Computed values

crystal; case; theory; remark; result
cyclo[C(CHCH3)CHCHCHCH] adsorbed on Ir(111) precovered with 5.8 O per nm²; surface cell area 1.03 nm²; optB88-vdW//rev-vdW-DF2; the same calculation in rev-vdW-DF2 missed its lab check on clean surfaces; "binding energy to the surface (negative if bound) -2.98 eV; adsorption energy relative to that on the clean surface (positive = destabilized) 0.50 eV"
AlMe2Cl adsorbed on hydroxylated monoclinic HfO2(-111), with 2.3 terminal OH, 2.3 bridging OH and 2.3 H2O per nm²; molecularly adsorbed at 0.76 per nm²; RPA@PBEsol//r²SCAN+rVV10; "not checked against measurements; counts from the monomer, though the vapour can be largely dimers; a bond of the surface opens"; ΔE_ads (negative means binding) -2.00 eV
adsorption structure of MoOCl4 on dehydrated a-SiO2 bearing 1.4 free OH nm⁻² and strained, surface-exposed silicon atoms; molecularly adsorbed at 0.69 per nm²; r²SCAN+rVV10; "this method missed its lab check; one small patch, and a learned potential made the glass; the surface is metastable, as it has a lower form; at best metastable, as a reacted form is lower in r2SCAN+rVV10"; ΔE_ads (negative means binding) -0.88 eV
N(CH3)3 adsorbed on Al-terminated Al3Ti(110); -; optB88-vdW//rev-vdW-DF2; the same calculation in rev-vdW-DF2 missed its lab check; "binding energy to the surface (negative if bound) -1.10 eV; formation energy relative to CH4(g), NH3(g) and H2(g) 1.52 eV"